1. monoclinic hafnium(IV) oxide (P2₁/c, No. 14), defect pair of a Sn-for-Hf substitution and a C-for-O substitution, charge -1, spin 1/2, on the O site with 4 Hf at a mean 2.20 Å, about C1 symmetry, nucleus: Hf with 6 O at 2.05 to 2.28 Å and 1 C at 2.31 Å, 2.31 Å from the atom with the most spin: PBEsol on HSE06 geometries (remark: this charge is never the stable one; the isotropic part lacks core polarization) Hf-177 isotropic HFCC 86.7 MHz, ¹⁷⁷Hf anisotropic hyperfine parameter b (A∥ = a + 2b) 14.1 MHz